Calculated properties

HSE06 on r2SCAN geometries run on amorphous InGaZnO₄, O atom (bonded to 1 In, 1 Ga and 2 Zn; to 1 In, 1 Ga and 1 Zn without the defect; 3.58 Å from the defect) at interstitial H (charge +1; as a hydroxyl; nearest metals Zn at 2.5 Å, Zn at 2.5 Å, In at 2.6 Å, In at 2.8 Å and In at 3.1 Å) (remark: such values missed their lab check; a learned potential made the glass; includes a lasting rearrangement of the glass) finished: ¹⁷O quadrupolar coupling constant C_Q = -2.97 MHz
transition-state theory on ωB97M-V//r2SCAN+rVV10 run on methylated amorphous SiO2 (a model of SiOCH), with 2.8 Si-CH3 and 1.4 OH per nm², carrying the product of O-H* + Ru(PhEt)(Et-chd) → O-Ru(PhEt)(Et-chd·H)*, reaction Ru(PhEt)(Et-chd·H)* + H2 → Ru(Et-chd·H)(H2)* + PhEt (with further changes of bonds), 1.45 nm² cell, gas at 10 Pa (remark: not checked against measurements; a lower path may exist; a structure isn't fully relaxed; an unconfirmed saddle; one patch of a glass that a learned potential made; the saddle may be that of another motion; the slab may have a lower form; with estimated vibrations) finished: Arrhenius activation energy for reaction from the adsorbed state (250 °C) = 1.21 eV, log k (base 10, k in s⁻¹) for the surface reaction from the adsorbed state at 250 °C = -2.0, log10 γ (γ = reaction probability per collision) at 250 °C = -13.9
harmonic transition-state theory on r2SCAN+rVV10//rev-vdW-DF2 run on CH₃C(CH)CH* dissociation to CH₃C(C)CH* + H* over ε-TaN(101̄1) with N termination (remark: the same calculation in rev-vdW-DF2 missed its lab check on barriers; the barrier may be far too high, as the path may not begin at the reactant's lowest pose) finished: log10(kf/s⁻¹) at 200 °C = 2.0, log10(kf/s⁻¹) at 300 °C = 3.9, log10(kf/s⁻¹) at 400 °C = 5.2, log₁₀(k_−1/s⁻¹), reverse step, per site with θ = 1 for each reacting adsorbate, T = 300 °C = 3.0
GGA-PBEsol run on AlN (wurtzite), Be content 16.7% and Sn content 16.7% of cation sites, relaxed lattice parameters and positions (zero stress), one Al₃₂Be₈Sn₈N₄₈ SQS, no configurational averaging (remark: the same calculation in r2SCAN+rVV10 missed its lab check) finished: in-plane optical dielectric constant (perpendicular to c) = 5.25, ε∞,∥ = 5.53
ωB97M-V//ωB97X-D3(BJ) run on F atom loss from gaseous MoF₃Cl to form MoF₂Cl (remark: not checked against measurements) finished: bond dissociation energy at 0 K = 4.54 eV
rev-vdW-DF2 run on NH3 adsorbed on Rh(111) precovered with 1.9 acac per nm², 1.57 nm² cell, acac: acetylacetonate finished: shortest N-Rh distance (adsorbate N, surface Rh) = 2.13 Å, maximum N-H bond length within the adsorbate = 1.04 Å
DD-RSH-CAM run on bixbyite In2O3 (space group Ia-3), Zn on In's site, on the 24d site with 6 O neighbours at a mean 2.19 Å (remark: a further charge may be stable; this method missed its lab check) finished: highest thermodynamically stable charge state = 2 e, lowest stable charge state = -1 e
r2SCAN meta-GGA run on monoclinic hafnium(IV) oxide, boron interstitial defect (Bᵢ), spin magnetic moments of 0 and 1 μB in charge states -1 and -2, respectively (remark: one charge is never the lowest (negative U); such energies were too low in their lab check) finished: E_abs for electron photoemission to the conduction band from q = -2 (vertical) = 1.73 eV